Computed values

We ran DFT-r2SCAN on PtSi2 (P21/c) and found that its V/N is 16 Å3/atom.

When BaCo2B2 (I4/mmm) is calculated with DFT-r2SCAN, the V/N is 15 Å3/atom.

When Ca3MgZrO6 (R-3c) is calculated with DFT-r2SCAN, the B0 is 95 GPa.

When NaLaTi2O6 (C2/m) is calculated with a fit to the RPA's screening (on r²SCAN's bands), the reciprocal screening length is 1.40 Å⁻¹.

We ran DFT-r2SCAN on Ir6Pt2B8IBr2 (P-1) and found that its V/N is 19 Å3/atom.

When the V7Mn6Fe2 (114) surface (I4/mmm) is calculated with DFT-r2SCAN, the surface energy σ is 2.5 J/m^2.

We ran DFT-r2SCAN on UNTe (P4/nmm) and found that its V/N is 24 Å3/atom.

When the TaRh6In5 (010) surface (Cmmm) is calculated with RPBE (remark: on (010), nearest to Rh), the DFT-RPBE H2 dissociation barrier starting from the gas-phase molecule is 0.15 eV, the RPBE activation energy for H2* dissociation is 0.03 eV and the RPBE energy of H2 fragments coadsorbed on neighboring sites is -0.24 eV.